Calculated properties

Mg14ZrCd [P-6m2, No. 187]
functional: r²SCAN
formation energy from the elements: 0.00 eV/atom